Calculated properties

Calculations on NaAg$_3$Sc$_4$S$_8$ (sodium silver scandium sulfide) (space group C2, monoclinic) with hybrid DFT (HSE06) yield a calculated minimum direct band gap of 2.49 eV. Calculations on TiGe$_2$O$_6$ (space group P4$_2$/mnm, tetragonal) with hybrid DFT (HSE06) yield a calculated minimum direct band gap of 3.27 eV. Calculations on As$_2$Te$_2$Se (space group R$\bar{3}$m, rhombohedral) with rev-vdW-DF2 yield a calculated minimum direct band gap of 0.33 eV. With hybrid DFT (HSE06), we obtain for LaAlN$_2$ (lanthanum aluminum nitride) (space group I$\bar{4}$2d, tetragonal) a calculated minimum direct band gap of 3.43 eV, a calculated SOC-corrected band gap of 3.19 eV, a crystal density of 5.76 g/cm^3 and a decomposition energy ΔE$_d$ (compound minus competing phases) of 179 meV/atom. With hybrid DFT (HSE06), we obtain for KInThCl$_6$ (potassium indium thorium chloride) (space group P$\bar{6}$2c, hexagonal) a calculated minimum direct band gap of 3.61 eV. Calculations on sodium trisulfide (Na$_2$S$_3$) (space group Cmcm, orthorhombic) with r2SCAN+rVV10 yield a calculated minimum direct band gap of 1.23 eV. With r2SCANh, we obtain for Cs2LiTaO4 (space group Cmc21) a calculated minimum direct band gap of 5.64 eV, a crystal density of 5.27 g/cm^3 and a decomposition energy ΔE$_d$ (compound minus competing phases) of 8 meV/atom. With DFT (r2SCAN), we obtain for NiAs-type barium oxide (space group P6$_3$/mmc, hexagonal) a calculated minimum direct band gap of 2.97 eV. Experimentally, BaO (NaCl type, Fm-3m) has a smallest direct gap of 3.98 eV (single crystal, 2 K, direct gap at X point). With hybrid DFT (HSE06), we obtain for Sr$_2$AuO$_3$ (strontium gold oxide) (space group C2/m, monoclinic) a calculated minimum direct band gap of 2.38 eV and a calculated SOC-corrected band gap of 2.20 eV. Calculations on nitrogen trifluoride (NF$_3$) (space group I$\bar{4}$3m, cubic) with hybrid DFT (HSE06) yield a calculated minimum direct band gap of 8.94 eV. With hybrid DFT (HSE06), we obtain for Li2Ge2S5 (space group Imm2) a calculated minimum direct band gap of 2.31 eV and a calculated SOC-corrected band gap of 2.31 eV. Calculations on Ag$_3$AlTe$_3$ (silver aluminum telluride) (space group C222$_1$, orthorhombic) with r2SCAN+rVV10 yield a calculated minimum direct band gap of 0.65 eV.